Calculated properties

LAK on r2SCAN geometries run on a-InGaZnO₄ (cooling rate 3 K/ps), O atom (bonded to 2 In and 2 Zn; 3.77 Å from the defect) at interstitial H (charge -1; as a hydroxyl; nearest metals Ga at 2.2 Å, In at 2.5 Å, Zn at 2.6 Å, Ga at 2.7 Å and Ga at 2.8 Å) (remark: such values missed their lab check; a learned potential made the glass; it may ionize in a larger cell; metals trap two of the electrons, and in HSE06 such forms are almost never as stable as charge +1; includes a lasting rearrangement of the glass; the sign means little, as η is near 1) finished: quadrupole coupling C_Q of ¹⁷O = -2.72 MHz
r²SCAN run on non-crystalline In–Ga–Zn oxide with [In]:[Ga]:[Zn] = 1:3:2, O atom (bonded to 2 Ga and 1 Zn; 3.01 Å from the defect) at interstitial H (charge +1; as a hydroxyl; nearest metals Ga at 2.5 Å, Zn at 2.6 Å, Zn at 2.6 Å, Zn at 2.7 Å and Zn at 2.7 Å) (remark: such values missed their lab check; a learned potential made the glass) finished: quadrupole coupling C_Q of ¹⁷O = 4.82 MHz, field-gradient asymmetry η = 0.40
LAK on r2SCAN geometries run on non-crystalline In–Ga–Zn oxide with [In]:[Ga]:[Zn] = 3:2:1, O atom (neighbours Ga at 1.89 Å (which has 4 O), In at 2.10 Å (5 O), In at 2.13 Å (4 O); 2.52 Å from the defect) at interstitial H (charge -1; as H on metal; nearest metals Zn at 1.8 Å, In at 1.9 Å, Ga at 2.9 Å, Zn at 3.1 Å and In at 3.1 Å) (remark: such values missed their lab check; a learned potential made the glass; usually not the lowest form at this charge) finished: quadrupole coupling C_Q of ¹⁷O = 5.60 MHz, field-gradient asymmetry η = 0.28